First-principles data

## TaPt3Se8 (P-3m1), neutral Pt vacancy (site 1 of 2), 36-atom cell, from the pure elements
optB88-vdW results
remark: doubtful: it includes the strain energy of another functional's geometry
formation enthalpy: 2.91 eV

## CaPd2GeSi (P4/nmm, #129), neutral calcium vacancy, 30-atom host supercell, chemical potentials taken from the elemental phases
PBEsol results
formation enthalpy: 3.53 eV

## PdNiAuIn2 (P3m1, #156), neutral nickel on the palladium site (next to 4 Au, 4 In and 3 Pd), 30-atom host supercell, chemical potentials taken from the elemental phases
PET-OMat-S (machine-learned potential) results
formation enthalpy: 0.57 eV

## In3Ga3As2Sb4 (P3m1, #156), neutral gallium vacancy (site 3 of 3), 36-atom host supercell, chemical potentials taken from the elemental phases
r2SCAN results
remark: doubtful
formation enthalpy: 2.53 eV

## SnS (P2_1/m, #11), neutral sulfur vacancy, 32-atom supercell, Sn-rich conditions
HSE06 results
remark: doubtful: it includes the strain energy of another functional's geometry
formation enthalpy: 1.21 eV

## SrLa2Ni9 (R-3m, #166), neutral nickel vacancy (site 2 of 3), 36-atom host supercell, chemical potentials taken from the elemental phases
BEEF-vdW results
remark: doubtful: it includes the strain energy of another functional's geometry
formation enthalpy: 0.39 eV

## Fe4CoPd2Ni (P4/mmm, #123), neutral nitrogen in an interstitial position, 32-atom host supercell, chemical potentials taken from the elemental phases
N12 results
remark: doubtful: it includes the strain energy of another functional's geometry
formation enthalpy: -0.41 eV

## V4Mo5 (C2/m, #12), neutral vanadium vacancy (site 1 of 2), 36-atom supercell, V-rich conditions
PBEsol results
formation enthalpy: 3.82 eV

## Cr2FeRhN (P4/mmm, #123), neutral iron vacancy, 30-atom host supercell, chemical potentials taken from the elemental phases
PBEsol results
remark: doubtful
formation enthalpy: 1.28 eV

## NbWS4 (P1, #1), neutral niobium vacancy, 36-atom host supercell, chemical potentials taken from the elemental phases
optB88-vdW results
remark: doubtful: it includes the strain energy of another functional's geometry
formation enthalpy: 6.46 eV

## Zn2GeO4 (R-3, #148), neutral oxygen vacancy (site 2 of 4), 42-atom host supercell, chemical potentials taken from the elemental phases
HSE06 results
formation enthalpy: 4.03 eV

## Sr3BiS4 (I4/mmm), neutral S vacancy (next to 1 Bi and 5 Sr), 32-atom cell, from the pure elements
WC results
remark: doubtful: it includes the strain energy of another functional's geometry
formation enthalpy: 3.11 eV